* gaseous Ru(SiH3)2(CO)4: ωB97X-D3(BJ) permanent dipole moment 2.19 D
* gaseous MoSF, name: fluorosulfidomolybdenum: ωB97M-V without VV10//ωB97X-D3(BJ) total dipole moment 1.73 D
* gaseous TaFCl, name: chlorofluorotantalum: ωB97M-V without VV10//ωB97X-D3(BJ) (remark: a ground state's spin is unsure) total dipole moment 0.26 D
* gaseous MoO(SiH2Cl)Cl3: ωB97X-D3(BJ) (remark: a species has a lower, rearranged form) permanent dipole moment 1.14 D
* gaseous B(O)H, name: hydridooxoboron: ωB97M-V without VV10//ωB97X-D3(BJ) total dipole moment 2.81 D
* gaseous SiMe3(nPr): PBE0-D3(BJ) total dipole moment 0.02 D, E(HOMO) -7.80 eV, theoretical E_LUMO − E_HOMO 7.56 eV, zero-point energy (ZPE) 537.0 kJ mol⁻¹, molar entropy under standard conditions of pressure, 298 K 433 J/(mol K), wavenumber of the strongest IR-active mode in the harmonic approximation 857 cm-1
* gaseous [GaCl2(NEtMe)]2: PBE0-D3(BJ) total dipole moment 1.18 D, E(HOMO) -8.26 eV, theoretical E_LUMO − E_HOMO 7.49 eV, zero-point energy (ZPE) 606.0 kJ mol⁻¹, molar entropy under standard conditions of pressure, 298 K 618 J/(mol K), wavenumber of the strongest IR-active mode in the harmonic approximation 432 cm-1
* isolated neutral Ca–Xe diatomic system, for the lowest state found, signed by the polarity of the xenon end: scalar-relativistic r2SCAN dipole moment with the atoms 0.6 Å apart -4.40 D, dipole moment with the atoms 0.7 Å apart -2.40 D, dipole moment with the atoms 0.8 Å apart -1.75 D, dipole moment with the atoms 0.9 Å apart -1.75 D, dipole moment with the atoms 1 Å apart -1.40 D, dipole moment with the atoms 1.1 Å apart 1.13 D
* gaseous Ta(HCOO)Br4: ωB97X-D3(BJ) permanent dipole moment 1.59 D
* gaseous Ir(EtCp)(chd), chd: 1,3-cyclohexadiene: ωB97X-D3(BJ) permanent dipole moment 1.07 D
* gaseous HfSn(OtBu)6, from the crystal with space group P3, 3 formula units per primitive cell: rev-vdW-DF2 total dipole moment 1.83 D, mean Hf–O bond distance 2.125 Å, mean Sn–O bond distance 2.125 Å, mean bridged Hf-Sn distance 3.214 Å
* gaseous BF2(OH): PBE0-D3(BJ) total dipole moment 1.95 D, E(HOMO) -10.78 eV, theoretical E_LUMO − E_HOMO 10.30 eV, zero-point energy (ZPE) 65.3 kJ mol⁻¹, molar entropy under standard conditions of pressure, 298 K 272 J/(mol K), wavenumber of the strongest IR-active mode in the harmonic approximation 1445 cm-1
* isolated neutral Na–Hf diatomic system, for the lowest state found, signed by the polarity of the hafnium end: scalar-relativistic r2SCAN dipole moment with the atoms 0.25 Å apart -1.22 D, dipole moment with the atoms 0.3 Å apart -0.56 D, dipole moment with the atoms 0.35 Å apart -1.71 D, dipole moment with the atoms 0.4 Å apart -2.31 D, dipole moment with the atoms 0.45 Å apart -2.86 D, dipole moment with the atoms 0.5 Å apart -3.58 D
* gaseous AuMe3(vtms), vtms: vinyltrimethylsilane: PBE0-D3(BJ) total dipole moment 2.35 D, E(HOMO) -6.45 eV, theoretical E_LUMO − E_HOMO 5.69 eV, zero-point energy (ZPE) 698.7 kJ mol⁻¹, molar entropy under standard conditions of pressure, 298 K 565 J/(mol K), wavenumber of the strongest IR-active mode in the harmonic approximation 870 cm-1
* gaseous B(NH2)3, name: triaminoborane: ωB97M-V without VV10//ωB97X-D3(BJ) total dipole moment 0.01 D
* isolated neutral Ca–Bi diatomic system, for the lowest state found, signed by the polarity of the bismuth end: scalar-relativistic r2SCAN dipole moment with the atoms 0.3 Å apart 3.24 D, dipole moment with the atoms 0.35 Å apart 3.19 D, dipole moment with the atoms 0.4 Å apart -0.75 D, dipole moment with the atoms 0.45 Å apart -2.13 D, dipole moment with the atoms 0.5 Å apart -2.66 D, dipole moment with the atoms 0.6 Å apart -3.78 D
* isolated neutral Be–Ta diatomic system, for the lowest state found, signed by the polarity of the tantalum end: scalar-relativistic r2SCAN dipole moment with the atoms 1 Å apart 3.11 D, dipole moment with the atoms 1.1 Å apart 3.06 D, dipole moment with the atoms 1.2 Å apart 2.85 D, dipole moment with the atoms 1.3 Å apart 2.47 D, dipole moment with the atoms 1.4 Å apart 1.20 D, dipole moment with the atoms 1.5 Å apart 1.57 D
* gaseous SiMe3(dmae), dmae: 2-dimethylaminoethoxo: PBE0-D3(BJ) total dipole moment 1.62 D, E(HOMO) -6.37 eV, theoretical E_LUMO − E_HOMO 6.13 eV, zero-point energy (ZPE) 671.2 kJ mol⁻¹, molar entropy under standard conditions of pressure, 298 K 497 J/(mol K), wavenumber of the strongest IR-active mode in the harmonic approximation 858 cm-1
* gaseous RhCp(CO)(PF3), name: carbonyl(cyclopentadienyl)(trifluorophosphine)rhodium: ωB97M-V without VV10//ωB97X-D3(BJ) total dipole moment 2.74 D
* gaseous Ga(C5Me5)Me, name: methyl(pentamethylcyclopentadienyl)gallium: ωB97M-V without VV10//ωB97X-D3(BJ) total dipole moment 0.78 D
* isolated neutral Be–Zn diatomic system, for the lowest state found, signed by the polarity of the zinc end: scalar-relativistic r2SCAN dipole moment with the atoms 2.4 Å apart 0.41 D
* gaseous Ir(Me-amd)(CO)2, Me-amd: N,N'-dimethylacetamidinate: PBE0-D3(BJ) permanent electric dipole moment 5.13 D, HOMO energy (E_HOMO) -5.95 eV, theoretical frontier orbital energy gap 4.58 eV, zero-point energy (ZPE) 392.1 kJ mol⁻¹, molar entropy in the standard state at 298 K 498 J/(mol K)
* gaseous RuMeF3, name: trifluoro(methyl)ruthenium: ωB97M-V without VV10//ωB97X-D3(BJ) (remark: a ground state's spin is unsure) total dipole moment 2.61 D
* gaseous RuCp(SiH3)(CO)2: PBE0-D3(BJ) total dipole moment 4.20 D, E(HOMO) -6.84 eV, theoretical E_LUMO − E_HOMO 5.96 eV, zero-point energy (ZPE) 335.8 kJ mol⁻¹, molar entropy under standard conditions of pressure, 298 K 450 J/(mol K), wavenumber of the strongest IR-active mode in the harmonic approximation 2073 cm-1